Compound	Symmetry	Case	Method	Remark	Calculated E_gap [eV]	observed
Pb2Ge3C	Imm2, #44	keeping the Sn2Ge3C lattice	DFT-HSE06	-	0.00	-
Rb2AuCuSe2	C2/m	+2% uniaxial strain along [100], other dimensions held	DD-r²SCANH	-	3.10	-
AlSnInSc	P-1, #2	-	DFT-HSE06	-	0.00	-
α-cristobalite silica	-	-	DFT-HSE06	-	7.51	SiO2 (amorphous, fused silica): band gap 9.0 eV (298 K)
GaIn3Se4	Cmcm, #63	-	DFT-HSE06	-	0.94	-
FePt5	Cmmm	-	DFT (LDA)	-	0.00	-
Pd8TeS	P-4, #81	(001) biaxial strain, ε = -1.6%	DFT-HSE06	-	0.00	-
Ga4BAs5	R3m, #160	+1% strain applied along the [11-20] axis	AM05	doubtful: the gap is so narrow that the bands may be crossed or inverted	0.07	-
CsSiSe3	P-1	-	HISS+SOC	-	2.90	-
MnTi4Hf	C2/m, #12	-	DFT-HSE06	-	0.00	-
PbB2GeO6	R-3, #148	-	DFT-PBEsol	-	3.70	-
Au2AgPSe4	I222, #23	pressurized to 1.5 GPa	HISS	-	1.89	-
thallium hexafluoroarsenate	R-3, #148	(11-20) biaxial strain, ε = +1.5%	DFT-HSE06	-	6.27	-
Cs2TeO4	I4/mmm	on the lattice of Rb2TeO4	RS-DDH	-	3.73	-
SnZn2Ca	Fm-3m, #225	-	DFT-HSE06	-	0.00	-
Al4GaP5	I-4m2, #119	keeping the GaAl4As5 lattice	DFT (LDA)	-	1.60	-
bromellite (beryllium oxide)	-	(11-20) biaxial strain, ε = -1.5%	DFT-HSE06	-	9.74	unstrained BeO (P63mc): band gap 10.59 eV (ground-state structure, not zinc-blende; at Γ)
InAgZn	P4/nmm, #129	-	DFT-HSE06	-	0.00	-
Pb6SSe3Te2	C2/m, #12	-	PBE0+SOC	-	0.78	-
aluminum nitride	-	(11-20) biaxial strain, ε = -0.75%	TASK	-	5.92	unstrained AlN (wurtzite, P63mc): band gap 6.2 eV (298 K)
ThAgLiRb2O4	Cm, #8	-	DFT-r2SCAN	-	2.86	-
CsMgBeCl5	P1	-	DD-RSH-CAM	-	9.16	-
PdV2BaO8	P-3, #147	(11-20) biaxial strain, ε = -2%	DFT-HSE06	-	3.29	-
hafnium silicate	I41/amd, #141	(001) biaxial strain, ε = +2%	DSH	-	8.55	unstrained HfSiO4 (amorphous): band gap 6.0 eV
AgH4WNS4	I-4, #82	-	HSE06+D3(BJ)	-	2.47	-
Be2Cd3S4Se	R3m, #160	-	mBJ	-	1.94	-
TaLaAs	P4/nmm, #129	-	HSEsol	-	0.00	-
Ca4Cl3FAt4	I-42m	-	HSE06+D3	-	3.95	-
ZrHf3CN2	I4mm, #107	-	DFT-r2SCAN	-	0.00	-
GaAgZnCa	F-43m, #216	keeping the CaMgAgGa lattice	DFT-HSE06	-	0.00	-
Al7Cu	P-1, #2	-	DFT-HSE06	-	0.00	-
BiBa4AsO8	Cmmm, #65	-0.75% strain applied along the [100] axis	r²SCAN+D3(BJ)+SOC	-	1.83	-